Calculated properties

[r²SCAN+rVV10] Hf(MeCp)2Me(OMe) adsorbed on bare Co(0001), coverage 0.68 per nm², intact (remark: at best metastable, as a reacted form is lower in r2SCAN+rVV10): net Bader charge of the adsorbate = 0.11 e, change in surface work function due to the adsorbate = -1.68 eV, modulus of the adsorbate's Hirshfeld-projected spin magnetic moment = 0.09 Bohr magnetons
[DD-r²SCAN] InGaZnO4 (No. 10), Li–Sn complex (LiZn–SnIn), ordered cation arrangement, most stable geometry at each charge q (remark: the pair may not be bound; not checked against measurements): trace of the relaxation volume tensor for q = +1, EF at the VBM = -0.7 Å^3, relaxation volume of the defect with charge +1, electron chemical potential at the CBM = 3.0 Å^3
[rev-vdW-DF2] a 2-atom Ag cluster on a free monolayer of MoS2, with one top S in 16 missing, lowest form found, unreacted with the surface (remark: the same calculation in r2SCAN+rVV10 missed its lab check; a much lower form may have been missed; a cluster changed between flat and heaped in this method; the flat form isn't level): E_f/atom, referenced to the bulk metal = 1.06 eV, cluster binding energy per atom with respect to atoms in vacuum (> 0 if bound) = 1.70 eV
[PBE0-D3(BJ)] gaseous Mg(OtBu)2: dipole moment of the molecule, μ = 0.01 D, HOMO level = -7.09 eV, calculated HOMO–LUMO gap = 6.02 eV, ZPE = 657.4 kJ/mol, absolute entropy at 298 K (standard state) = 514 J/(mol K), harmonic frequency of the strongest IR band = 1274 cm⁻¹
[RPBE on r²SCAN geometries] TaSi2 (P6222), Au migration by the vacancy mechanism, on Si's site, paired with a vacancy of Si (remark: not checked against measurements; activation energies built on it missed their lab check): migration energy in the (001) plane = 0.83 eV, Em (3D), upper bound = 0.89 eV, E_saddle,max (solute hops) − E_min (solute–vacancy pair) = 0.75 eV
[rev-vdW-DF2] loss of one N atom from adsorbed CH3C(CH2)(CH3)N to the surface, forming CH3C(CH2)CH3* and N*, on Si-terminated Mo3Si(110): C-N separation at the saddle point for the dissociating bond = 2.60 Å, magnitude of the TS imaginary frequency with the slab atoms held fixed = 32 cm⁻¹, net Bader charge of the adsorbate at the transition state = -1.57 e, ZPE correction to the forward barrier = -0.08 eV
[ωB97X-D3(BJ)] gaseous SiMe2(vinyl)⁻, singlet, anion of: dimethyl(vinyl)silicon: shortest central atom–ligand distance d(Si–C) = 1.915 Å, longest Si(center)–C(ligand) distance = 1.941 Å, smallest angle subtended at silicon by two bonded carbon atoms = 97 °, max. bond angle C-Si-C = 100 °
[r²SCAN+rVV10] LaF3(0001) slab, reaction La* + 3 F* + Al(CH3)3(g) → La vacancy + LaF2(CH3)(g) + AlF(CH3)2(g) at a top La atom (originally bonded to 9 F), simulation cell with a 1.33 nm² cross-section parallel to the surface (remark: this method missed its lab check on which materials etch): total reaction energy per atom removed = 7.00 eV
[PBEsol + Landauer transport] Σ11 (441)/(-2-25)[1-10] asymmetric tilt grain boundary in CsCl-type RhAl (remark: the same calculation in r2SCAN missed its lab check on pure metals' clean boundaries): specific resistance = 4.76 fΩ m², 1 − T̄ for electrons incident from the (441) grain (T̄ = mean transmission probability) = 66.9 %, 1 − T̄ for electrons incident from the (-2-25) grain (T̄ = mean transmission probability) = 67.9 %, ballistic Landauer conductance per unit area = 0.1417 ×10¹⁵ S/m²
[optB88-vdW//rev-vdW-DF2] SiH4 adsorbate on a Sc/Si-terminated ScSi(010) slab (bulk axes c < a < b) (remark: the same calculation in rev-vdW-DF2 missed its lab check on binding energies): harmonic Gibbs free energy of adsorption at 10 Pa and 200 °C = -0.04 eV, harmonic Gibbs free energy of adsorption at 10 Pa and 300 °C = 0.19 eV, harmonic Gibbs free energy of adsorption at 10 Pa and 400 °C = 0.41 eV
[r²SCAN] fluorite-type AuGa2 (remark: not checked against measurements): open Fermi surface sheets as a percentage of total Fermi surface area = 93 %, closed electron pocket share of the Fermi surface area = 7 %
[ωB97M-V/C-PCM//B3LYP-D4] the aqueous cleavage of the P-O bond of PH(O)(OCH2CH3)-OCH2CH3 by OH⁻, 3 further explicit waters, etchant at 1 mol/L, associative path (remark: this method missed its lab check): ΔG of the reactant complex vs. separated reactants (25 °C) = 36.3 kJ/mol, relative Gibbs energy of TS1 (P-O formation, 25 °C, separated reactants taken as zero) = 66.1 kJ/mol, free energy of the adduct intermediate relative to the isolated reactants at 25 °C = 41.5 kJ/mol, G(TS2) − ΣG(isolated reactants) for P–O bond breaking with 2 H transfers at 25 °C = 50.4 kJ/mol, G_rel of the product complex (25 °C, reference: infinitely separated reactants) = -68.4 kJ/mol